Computed values

At the r²SCAN level, Al1 Ge1 Pt6 in P4/mmm shows a mean Bader basin volume (Pt) of 17.1 Å³, a mean Bader basin volume (Al) of 5.1 Å³ and a mean Bader basin volume (Ge) of 12.0 Å³.